According to PET-OMAD-S (machine-learned potential), CsAu3NI (space group P3m1) has an E_form of 0.10 eV/atom.

At the PBE+D4 level, a nanosheet of bismuth telluride shows an E_form of -0.13 eV/atom.

At the optB88-vdW level, WMo3O12 (space group Pm) (remark: doubtful: it includes the strain energy of another functional's geometry) shows an E_form of -2.21 eV/atom.

According to DFT-PBE, Re6IrPd (space group P-6m2) has an E_form of -0.14 eV/atom.

At the WC level, InScO3 (space group R3c) (remark: doubtful: it includes the strain energy of another functional's geometry) shows an E_form of -2.66 eV/atom.

At the DFT-PBE level, NaPb2O6I (space group Fm-3m) shows an E_form of -0.91 eV/atom.

At the DFT (LDA) level, Mg2GeSnO6 (space group Cc) (remark: doubtful: it includes the strain energy of another functional's geometry) shows an E_form of -2.28 eV/atom.

According to DFT-PBEsol, ErHf2Zr (space group Pmm2) has an E_form of 0.06 eV/atom.